Compound, Symmetry, Functional, Excess enthalpy over a mechanical mixture of Cmc21 In2AlN3 and Cmc21 In2AlAs3 [meV per atom]
AlIn2AsN2, "Cm, No. 8", DFT-PBE, 170.2